Calculated properties

orthorhombic CsRbO2 (space group C2221)
functional: r2SCAN+D3(BJ)-ATM
volume per atom: 23.9 Å3/atom

Ba4SrAu2S7O (space group Cm), +1.5% biaxial strain in the (100) plane
functional: DFT-PBEsol
volume per atom: 25.8 Å3/atom

Ta2Au3 (space group Fmmm)
functional: PET-OMAD-S (machine-learned potential)
volume per atom: 17.0 Å3/atom

rhombohedral potassium trichloride (space group R-3m)
functional: DFT-HSE06
volume per atom: 39.9 Å3/atom

In2Al3As5 (space group I-4m2), at 2 GPa
functional: DFT-PBEsol
volume per atom: 24.1 Å3/atom

tetragonal RuRh3 (space group I4/mmm)
functional: DFT-HSE06
volume per atom: 13.4 Å3/atom

rhombohedral HgIn4Bi4Se (space group R3m)
functional: DFT-HSE06
volume per atom: 36.8 Å3/atom

trigonal GaAl2BP4 (space group P3m1)
functional: r2SCAN-L
volume per atom: 18.2 Å3/atom

tetragonal cadmium silicon arsenide (space group P-4m2)
functional: DFT-PBEsol
volume per atom: 23.9 Å3/atom

trigonal B2Al4P5As (space group P3m1)
functional: PET-OMAD-S (machine-learned potential)
volume per atom: 17.8 Å3/atom

monoclinic Sn5Se7 (space group C2/m)
functional: DFT (LDA)
volume per atom: 25.5 Å3/atom

tetragonal CaAgCdSi2 (space group I-4m2)
functional: HISS
volume per atom: 20.2 Å3/atom